Computed values

PBEsol ΔSCF on r2SCAN+rVV10 geometries gives an O atom (in O2Ru; bonded to Ru, and to Si of the surface) of reacted RuO4 (split into O2Ru (on Si) and 2 × O (on Si)) on F-terminated Si(100)-(2×1) (one F per dimer atom) (coverage 0.85 per nm²) (remark: not checked against measurements; other products may be lower; less sure, as electrons probably drifted into a level that the hole pulls down) an O 1s binding energy shift relative to O bonded to Ru in gas-phase RuO4 of -2.34 eV.
rev-vdW-DF2//r2SCAN+rVV10 predicts that the ligand transfer F* + GeCl4 → Cl* + GeFCl3, which hands Cl to a top Al atom (originally bonded to 4 F and 2 O) on glassy AlOF (1.39 nm² cell) (remark: r2SCAN+rVV10 missed its lab check on barriers; one site of one small amorphous model; the starting site has a lower form) has an intrinsic activation energy (relative to the adsorbed reactant) of 0.94 eV, a transition state energy with respect to the separated reactants of 0.52 eV, a reverse activation barrier relative to the adsorbed products of 0.90 eV and a highest overall barrier between any state and a later state, with the desorption step counted of 0.94 eV.